Calculated properties

| compound | space group | system | theory | remark | formation energy [eV] |
|---|---|---|---|---|---|
| La5Si2Te | Fmmm | neutral Te-on-Si antisite (site 1 of 2), 32-atom cell, from the pure elements | SCAN+rVV10 | doubtful: it includes the strain energy of another functional's geometry | -1.33 |
| TaPt₂SSe₅ | Cm, No. 8 | neutral Pt-site vacancy (next to 1 S and 5 Se), 36 atoms per supercell, pure elements as reference | DFT-LDA | doubtful: it includes the strain energy of another functional's geometry | 1.44 |